Simulation summary

Calculations on monoclinic Mg3Nb2O8 in #15 with r2SCAN+U, under hydrostatic pressure yield a bulk modulus from hydrostatic compression of 144 GPa.